DFT results

With HSE06, we obtain for the (100) facet of TiFeRhAl (F-43m) (terminated by FeRh over TiAl, from the bulk band edges) an ionization potential (IP) of 4.1 eV. Calculations on the (110) facet of ordered Mg0.25Zn0.75S (I-42m) (terminated by MgZnS2 over Zn2S2, from the bulk band edges) with r2SCAN yield an ionization potential (IP) of 6.2 eV. With r2SCAN, we obtain for the (010) facet of Y6CrGe2S14 (P1) (terminated by S over S and Y, from the bulk band edges) an ionization potential (IP) of 4.4 eV. Calculations on the (001) surface of Ba2CuF6 (Cmce) (ending in half a plane of F over F, from the bulk band edges) with HSE06 yield an ionization potential (IP) of 7.9 eV. With HSE06, we obtain for the (100) surface of PF5 (I4/m) (ending in half a plane of F over F, from the bulk band edges) an ionization potential (IP) of 11.8 eV. Calculations on the (01-12) facet of MgSe (R3m) (terminated by a half layer of Mg over Se and Se, from the bulk band edges) with r2SCAN+rVV10 yield an ionization potential (IP) of 6.7 eV. Calculations on the (100) surface of CuNb2O6 (Pbcn) (ending in half a plane of Cu over O, from the bulk band edges) with HSE06 yield an ionization potential (IP) of 8.1 eV. With r2SCAN, we obtain for the (110) facet of Sr2ZrTiO6 (I4/m) (terminated by Sr2O2 over O, from the bulk band edges) an ionization potential (IP) of 4.2 eV.